First-principles data

Crystal & Symmetry & Case & Theory & Calculated VBM–CBM gap [eV] & measured \\
\hline
AlCsTe$_{2}$ & I4/mcm & - & HSE & 2.73 & - \\
Pb$_{3}$SrS$_{4}$ & R$\bar{3}$m & -1% uniaxial strain along [1-100] & HSE & 1.46 & - \\
ZnMg$_{2}$Se$_{2}$Te & I$\bar{4}$m2 & - & r2SCAN+SOC & 2.01 & - \\
BS & Fmm2 & - & HSE06+D3 & 2.94 & BS (rhombohedral (r-BS), R-3m): optical gap = 3.1 eV (powder, absorption onset at 400 nm, p-type, UV-vis absorption) \\